Computed values

DFT (PBE) gives NiPtFeTa (P4mm) a V/N of 14 Å³ per atom.
DFT-LDA gives Zn$_3$Cd$_2$MgO$_6$ (P3m1) (+2% biaxial strain in the (0001) plane) a V/N of 13 Å³ per atom.